Simulation summary

r²SCAN run on hexagonal ScAu3 in No. 194 finished: volume = 18 Å³/atom
PBE+D3(BJ) run on tetragonal ordered AlSb0.5As0.5 in No. 115, 1 + 1 superlattice finished: volume = 26 Å³/atom